| formula | symmetry | functional | remark | enthalpy of formation [eV per atom] |
|---|---|---|---|---|
| tetragonal PdAu4FeSb | P4/mmm, no. 123 | MACE-MPA-0 (machine-learned potential) | not the ground state | 0.04 |